rhombohedral GaIr3La2 (space group R-3m), Ni_Ir, 1 in 12; DFT (PBEsol); density of states within about 0.4 eV of the Fermi level 0.567 states/eV per atom
hexagonal C4MoW3 (space group P-6m2), V_C⁰ (next to 3 Mo and 3 W), 32-atom cell; DFT (LDA); density of states within about 0.4 eV of the Fermi level 0.263 states/eV per atom
monoclinic Fe5Ga (space group C2/m), Zn_Ga, 1 in 4; DFT (PBEsol); density of states within about 0.4 eV of the Fermi level 0.875 states/eV per atom; spin polarisation near the Fermi level -13.21 %; net spin moment of the cell 42.91 μB; largest spin moment on one atom 2.305 μB
hexagonal NiPb3Y5 (space group P6_3/mcm), V_Ni⁰, 36-atom cell; SG4; density of states within about 0.4 eV of the Fermi level 0.734 states/eV per atom
Ba6O5F (space group C2/m), N substituting for O (site 3 of 3), 1 in 15; r²SCAN+SOC; density of states within about 0.4 eV of the Fermi level 0.153 states/eV per atom
hexagonal AlAuSc (space group P-62c), Al_Sc⁰, 36-atom cell; optB88-vdW; density of states within about 0.4 eV of the Fermi level 0.450 states/eV per atom
MgIrP (space group Pnma); vdW-DF-cx; density of states within about 0.4 eV of the Fermi level 0.326 states/eV per atom
V2WSi2 (space group P4/mbm); DFT (r2SCAN); density of states within about 0.4 eV of the Fermi level 0.714 states/eV per atom